Formula, Case, Theory, Remark, E_a for permeation (highest transition state on the easiest route through the glass vs. the free gas) [eV], E_a for diffusion (highest transition state on the easiest route through the glass vs. the most stable site) [eV]
densified form of amorphous SiO2, "one Xe atom, in the ring of 8 Si and 8 O forming one cell's limiting constriction, whose centre lies 1.76 Å from the nearest atom of the undistorted network, shortest contact 2.69 Å for Xe···O", r²SCAN on r²SCAN+rVV10 geometries, not checked against measurements; the glass is a bond-switching model, 3.59, 3.19